PBEsol run on LaOs2Si2 [I4/mmm], r2SCAN structure finished: ρ₀λ product along a (constant mean free path approximation) = 22.0 ×10⁻¹⁶ Ω m², ρ₀λ product along c (constant mean free path approximation) = 9.47 ×10⁻¹⁶ Ω m², ρ0λ from the directionally averaged conductivity in the constant-mean-free-path approximation = 15.3 ×10⁻¹⁶ Ω m²
CCSD(T)//ωB97X-D3(BJ) run on removal of SiH3 from gaseous V(SiH3)3 to leave V(SiH3)2 (remark: not checked against measurements; some of this molecule's thresholds have a large triples correction) finished: BDE at 0 K = 1.76 eV